Calculated properties

H interstitial in amorphous Ga2O3, Fermi level at the conduction band minimum, against ½H2; r2SCAN (remark: a learned potential made the glass; not checked against measurements); standard deviation over samples of the formation energy at the most stable site (charge +1) 0.17 eV; standard deviation over samples of the formation energy at the most stable site (charge -1, counting only the hydride at -1) 0.25 eV
Al5Mo (R-3c, #167); HSE06 (remark: not checked against measurements); product ρλ of resistivity and mean free path (constant mean free path, along a) 22.8 ×10⁻¹⁶ Ω m²; product ρλ of resistivity and mean free path (constant mean free path, along c) 20.1 ×10⁻¹⁶ Ω m²; product ρλ of resistivity and mean free path (constant mean free path, averaged over directions) 21.8 ×10⁻¹⁶ Ω m²
ligand-exchange equilibrium [Si(OH)4] + C6H5NO2 ⇌ [Si(C6H4NO2)(OH)3] + H2O in water, ligand, in any protonation state: picolinate; r2SCAN-D4/SMD//B3LYP-D4 with no outer waters (remark: not checked against measurements, and ωB97M-V/SMD's mean absolute error on binding constants is 8.1 log units); log10 of the equilibrium constant at 25 °C -4.7
low-density a-InGaZnO4 (ρ = 5.53 g/cm³), O atom (neighbours Zn at 1.90 Å (which has 4 O), In at 2.09 Å (5 O), In at 2.10 Å (6 O); 2.92 Å from the defect) at an O vacancy (charge +1; the missing O was bonded to 2 In and 1 Zn; nearest metals In at 2.1 Å, In at 2.1 Å, Zn at 2.7 Å, Zn at 3.6 Å and Zn at 3.7 Å); LAK on r2SCAN geometries (remark: not checked against measurements; a learned potential made the glass; it may ionize in a larger cell; this form is never the stable one in HSE06); isotropic ¹⁷O hyperfine coupling -60.8 MHz; principal ¹⁷O hyperfine value (smallest in size) -54.0 MHz; principal ¹⁷O hyperfine value (middle in size) -54.6 MHz; principal ¹⁷O hyperfine value (largest in size) -73.7 MHz